First-principles data

the reaction Ni(Cp)* → Ni(cyclo[CCHCHCHCH])* + H* on Al-terminated Ni2Al3(10-11) was studied in harmonic transition-state theory on optB88-vdW//rev-vdW-DF2 (remark: the same calculation in rev-vdW-DF2 missed its lab check on barriers), where its log10 of the forward rate constant in s⁻¹ (200 °C) equals -2.7, its log10 of the forward rate constant in s⁻¹ (300 °C) equals 0.0, its log10 of the forward rate constant in s⁻¹ (400 °C) equals 1.8 and its log10 of the backward rate constant in s⁻¹ (300 °C, per site at unit coverages) equals 1.4. Ga on Si's site next to interstitial Li in alpha-quartz SiO2 in P3221 (charge +1, spin 1/2, about C1 symmetry, nucleus: Si with 4 O at 1.60 to 1.64 Å, 3.8 Å from the atom with the most spin) was studied in DD-PBE0 on HSE06 geometries (remark: HSE06, which gave the structure, may spread the hole too far), where its net spin on the atom (in its Voronoi cell) equals 0.000 electrons. Ce on the Si site ($\mathrm{Ce_{Si}}$) in ordered Ge$_{0.25}$Si$_{0.75}$ in P$\bar{4}$m2, no. 115 (an ordered alloy, on the 2g site with 2 Si + 2 Ge neighbours at a mean 2.38 Å, with chemical potentials relative to the elements of 0 eV for Ce and 0 eV for Si) was studied in r2SCAN with HSE06 band edges (remark: not converged with the cell's size; not checked against measurements), where its formation energy with Fermi level at valence band top (charge +2) equals 2.09 eV, its formation energy with Fermi level at valence band top (charge +1) equals 1.69 eV, its formation energy with Fermi level at valence band top (charge 0) equals 2.20 eV, its formation energy with Fermi level at valence band top (charge -1) equals 2.82 eV, its formation energy with Fermi level at valence band top (charge -2) equals 4.26 eV and its formation energy with Fermi level in mid gap equals 2.16 eV. an O atom in an interstitial position near the boundary between orthorhombic HfO$_2$(100) and amorphous SiO$_2$ (on the a-SiO$_2$ side, 4.8 Å from interface 1, bonds to Si: 2 at charge 0, 2 at charge -2) was studied in HSE06 (remark: one site in one model; a metastable level; the defect moves or rebonds away from this site; its depth differs with its charge; this method missed its lab check), where its transition level above valence band of amorphous SiO2 (-1/-2) equals 3.06 eV and its transition level below conduction band of amorphous SiO2 (-1/-2) equals 4.41 eV. the aqueous cleavage of the Sn-O bond of Sn(OH)3-OSn(OH)2CH3 (a cluster model of a tin-oxo resist) by HF with H3O⁺ (3 further explicit waters, etchant at 1 mol/L, its parts already together, a path on which the metal first binds the new group) was studied in ωB97M-V/C-PCM//B3LYP-D4 (remark: this method missed its lab check; the metal has fewer neighbors than in many solids, so may react far more easily than its film; the metal may hold too few waters; ωB97M-V's barriers on metals are below measured ones; forms with a further bridge, which can be much lower, were left out), where its Gibbs energy barrier at 25 °C (largest rise from the reactants or any minimum reached first) equals 53.9 kJ/mol and its log10 of the Eyring rate per bond in s⁻¹ (25 °C, 1 mol/L of preassociated etchant) equals 3.4. An In atom (with a share of the trapped electrons; neighbours O at 2.13, 2.18, 2.29 and 2.38 Å; nearest metal In at 2.83 Å; 3.25 Å from the defect) at interstitial H (charge -1; as a hydroxyl; nearest metals In at 2.4 Å, Zn at 2.5 Å, In at 2.7 Å, In at 2.9 Å and In at 2.9 Å) in a-InZnO (In:Zn = 5:1) was studied in HSE06 ΔSCF on r2SCAN geometries (remark: not checked against measurements; a learned potential made the glass; it may ionize in a larger cell; metals trap two of the electrons, and in HSE06 such forms are almost never as stable as charge +1; without the cell's charged background, about 0.2 eV higher per unit of positive charge), where its core-level In 3d binding-energy shift (relative to its element's mean in the defect-free film) equals -0.18 eV. Within rev-vdW-DF2//r2SCAN+rVV10, the reaction 1/2 I2(g) → I(surface) on initially bare Au(100), after adsorbing 0.7 I per nm² (1.34 nm² cell) (remark: r2SCAN+rVV10 missed its lab check) is found to have a mean reaction energy (from zero up to this coverage) of -1.27 eV. H at an interstitial site in amorphous In-W-Zn oxide (In:W:Zn = 3:1:2 at. ratio) (hydroxyl on W and In (O–metal distances 2.04 and 2.34 Å in that order), charge -1, closest O to H outside the hydroxyl at 1.73 Å) was studied in r2SCAN (remark: a learned potential made the glass; this method's wavenumbers just missed their lab check), where its harmonic O-H stretch wavenumber equals 3212 cm-1, its O-H bond length equals 0.990 Å and its Bader charge of H equals 0.62 e.